Computed values

We ran MACE-MPA-0 (machine-learned potential) on a (11-20) slab of CrMo3N4 [P-6m2] (7.0-Å-thick slab) and found that its surface energy is 2.0 J/m².
When the (100) surface of Ge2SiC [Pmn21] (6.2 Å film) is calculated with DFT (LDA) (remark: doubtful: it includes the strain energy of another functional's geometry), the surface energy is 1.5 J/m².
When a (10-10) slab of 2H-zinc sulphide (13.3-Å-thick slab) is calculated with PET-OMat-S (machine-learned potential), the surface energy is 0.4 J/m².
We ran DFT-PBEsol on a (010) slab of InSc2N3 [Immm] (4.5-Å-thick slab) and found that its surface energy is 1.1 J/m².
When the (110) surface of AlN [F-43m] (7.7 Å film) is calculated with DFT-PBEsol, the surface energy is 2.4 J/m².
We ran r2SCAN+rVV10 on a (110) slab of CoHfSi [F-43m] (8.2-Å-thick slab) (remark: doubtful: it includes the strain energy of another functional's geometry) and found that its surface energy is 2.1 J/m².
We ran MS2 on a (010) slab of GaIn3P2As2 [Cm] (8.3-Å-thick slab) (remark: doubtful: it includes the strain energy of another functional's geometry) and found that its surface energy is 0.6 J/m².
We ran MEAM (force field) on a (110) slab of FeMn [Pm-3m] (3.9-Å-thick slab) and found that its surface energy is 1.7 J/m².
We ran DFT-PBE on the (11-20) surface of CuInSSe [P3m1] (4.0 Å film) and found that its surface energy is 0.2 J/m².
We ran DFT (LDA) on a (100) slab of Ti2GeSi3 [C2] (6.3-Å-thick slab) (remark: doubtful: it includes the strain energy of another functional's geometry) and found that its surface energy is 2.1 J/m².
We ran DFT-PBEsol on a (11-20) slab of Ti2Hf [P-6m2] (7.0-Å-thick slab) and found that its surface energy is 2.2 J/m².
When the (11-20) surface of HfMoN2 [P-6m2] (9.0 Å film) is calculated with DFT-PBEsol, the surface energy is 1.5 J/m².
We ran DFT-PBEsol on a (010) slab of molybdenum diphosphide (MoP2) [Cmc21] (16.7-Å-thick slab) and found that its surface energy is 1.6 J/m².
When the (001) surface of rock-salt ZrC [Fm-3m] (18.8 Å film) is calculated with optB88-vdW (remark: doubtful: it includes the strain energy of another functional's geometry), the surface energy is 1.9 J/m². In experiments on ZrC (Fm-3m), the mean surface energy is 0.9 J/m².
When a (010) slab of NbHf4C3N2 [Imm2] (9.0-Å-thick slab) is calculated with DFT (r2SCAN), the surface energy is 1.7 J/m².
We ran PET-MAD-S 1.6 (machine-learned potential) on a (100) slab of AlLaTe3 [I-4m2] (4.4-Å-thick slab) and found that its surface energy is 0.4 J/m².
When a (11-20) slab of MgCdTe2 [P3m1] (4.6-Å-thick slab) is calculated with MACE-MPA-0+D3(BJ) (machine-learned potential), the surface energy is 0.4 J/m².
When the (001) surface of rock-salt SnTe [Fm-3m] (19.2 Å film) is calculated with DFT-PBEsol (remark: doubtful: it includes the strain energy of another functional's geometry), the surface energy is 0.2 J/m².
When the (100) surface of AgAl [P2/m] (8.6 Å film) is calculated with DFT-PBE, the surface energy is 0.9 J/m².
We ran DFT (r2SCAN) on the (111) surface of delta′-LiAl3 [Pm-3m] (16.3 Å film) and found that its surface energy is 0.9 J/m².
When the (010) surface of BaPbSn2S4 [C2/m] (8.4 Å film) is calculated with PET-OMat-S (machine-learned potential), the surface energy is 0.2 J/m².
When the (010) surface of Co4HfZrSi4 [C2/m] (5.5 Å film) is calculated with MACE-MPA-0 (machine-learned potential), the surface energy is 2.4 J/m².
We ran PBEsol+D3(BJ) on a (0001) slab of phenacite-type germanium nitride (6.2-Å-thick slab) (remark: doubtful: it includes the strain energy of another functional's geometry) and found that its surface energy is 2.3 J/m².
When a (010) slab of GaAlAs2 [Cm] (11.9-Å-thick slab) is calculated with DFT (r2SCAN) (remark: doubtful: it includes the strain energy of another functional's geometry), the surface energy is 0.7 J/m².
When a (010) slab of Al2AsN [Cm] (3.6-Å-thick slab) is calculated with DFT (r2SCAN), the surface energy is 0.4 J/m².
When a (0001) slab of α-titanium (9.2-Å-thick slab) is calculated with MEAM (force field), the surface energy is 2.1 J/m². Experiment gives Ti (P63/mmc) a mean surface energy of 1.7 J/m².
When the (001) surface of rock-salt YSb [Fm-3m] (12.2 Å film) is calculated with DFT-PBEsol, the surface energy is 0.6 J/m².
When the (11-20) surface of La3ScGe3 [P-6m2] (11.7 Å film) is calculated with DFT-PBE, the surface energy is 0.9 J/m².
We ran PET-OMat-S (machine-learned potential) on a (100) slab of PdRb2Te2 [Immm] (6.0-Å-thick slab) and found that its surface energy is 0.4 J/m².
When the (11-20) surface of Mg4SSe3 [R3m] (6.2 Å film) is calculated with PET-OMat-S (machine-learned potential), the surface energy is 0.5 J/m².
When a (11-20) slab of CuCo2Ta [P3m1] (5.3-Å-thick slab) is calculated with EAM (force field), the surface energy is 1.8 J/m².
We ran DFT (r2SCAN) on a (110) slab of NbTaC2 [P4/mmm] (4.4-Å-thick slab) (remark: doubtful: it includes the strain energy of another functional's geometry) and found that its surface energy is 1.7 J/m².